{"formula": "Na₃ScBr₆", "sg": "P2₁/c", "xc": "r2SCAN", "E_form [eV/atom]": -1.86}
{"formula": "PbSb2O6-type SrSb2O6", "sg": "P-31m", "xc": "r2SCAN+rVV10", "E_form [eV/atom]": -2.14}
{"formula": "Bi₃SBr₃", "sg": "C2/m", "xc": "r2SCAN+rVV10", "E_form [eV/atom]": -0.57}
{"formula": "Be₂TaN₃", "sg": "P3̄m1", "xc": "r2SCAN", "E_form [eV/atom]": -1.07}
{"formula": "BaTl2", "sg": "P63/mmc", "xc": "r2SCAN+rVV10", "E_form [eV/atom]": -0.53}
{"formula": "ZrVO₃(PO₄)", "sg": "C2/m", "xc": "r2SCAN", "E_form [eV/atom]": -2.87}
{"formula": "CaCuSi", "sg": "P6₃/mmc", "xc": "LDA", "E_form [eV/atom]": -0.43}
{"formula": "TlSnF₃", "sg": "P4/nmm", "xc": "r2SCAN+rVV10", "E_form [eV/atom]": -2.25}
{"formula": "K₂TiS₃", "sg": "C2/c", "xc": "r2SCAN+rVV10", "E_form [eV/atom]": -1.60}
{"formula": "Ti₂B₂O", "sg": "R3̄m", "xc": "r2SCAN", "E_form [eV/atom]": -1.72}
{"formula": "Hf₃Mo₃AlAs₂", "sg": "P6̄2m", "xc": "r2SCAN", "E_form [eV/atom]": -0.59}
{"formula": "NOF₃", "sg": "R3m", "xc": "r2SCAN+D4", "E_form [eV/atom]": -0.57}
{"formula": "TiPtSb", "sg": "F4̄3m", "xc": "r2SCAN", "E_form [eV/atom]": -0.74}
{"formula": "NiSeI", "sg": "Pmmn", "xc": "r2SCAN+rVV10", "E_form [eV/atom]": -0.27}
{"formula": "RbAg₂Cu₂Se₂S", "sg": "Cmcm", "xc": "PBE", "E_form [eV/atom]": -0.32}
{"formula": "Ni₆SiSb", "sg": "P4/mmm", "xc": "r2SCAN", "E_form [eV/atom]": -0.25}
{"formula": "Cs₂SrBr₄", "sg": "I4̄2d", "xc": "r2SCAN+rVV10", "E_form [eV/atom]": -2.17}
{"formula": "LaAg₂In", "sg": "Fm3̄m", "xc": "r2SCAN+rVV10", "E_form [eV/atom]": -0.40}
{"formula": "KVOBr₂", "sg": "P4/mmm", "xc": "r2SCAN+rVV10", "E_form [eV/atom]": -1.80}
{"formula": "RaIrB", "sg": "Cmce", "xc": "r2SCAN", "E_form [eV/atom]": -0.41}
{"formula": "PtTe", "sg": "R3̄m", "xc": "vdW-DF-cx", "E_form [eV/atom]": -0.31}
{"formula": "NbN₂", "sg": "P6̄m2", "xc": "r2SCAN", "E_form [eV/atom]": -0.55}
{"formula": "KZrSe₂", "sg": "P6₃/mmc", "xc": "r2SCAN+rVV10", "E_form [eV/atom]": -1.58}
{"formula": "LiBiO₂", "sg": "P2/c", "xc": "r2SCAN", "E_form [eV/atom]": -1.60}
{"formula": "cubic perovskite PbGeO₃", "xc": "HSE06", "E_form [eV/atom]": -1.29}
{"formula": "La₃MgO", "sg": "Pm3̄m", "xc": "r2SCAN", "E_form [eV/atom]": -1.32}
{"formula": "PbCdGeS₄", "sg": "I4̄", "xc": "r2SCAN+rVV10", "E_form [eV/atom]": -0.58}
{"formula": "CaCl2", "sg": "Fd-3m", "xc": "LDA", "E_form [eV/atom]": -2.60, "observed": "CaCl2 (Pnnm): formation enthalpy -190 kcal/mol"}
{"formula": "SrSb3", "sg": "Pm-3m", "xc": "r2SCAN+rVV10", "E_form [eV/atom]": -0.47}
{"formula": "Hf2Ta3Re", "sg": "R-3m", "xc": "r2SCAN+rVV10", "E_form [eV/atom]": -0.20}
{"formula": "TiBH", "sg": "R-3m", "xc": "r2SCAN", "E_form [eV/atom]": -0.82}
{"formula": "SrLuRuH₅", "sg": "Imm2", "xc": "r2SCAN", "E_form [eV/atom]": -0.55}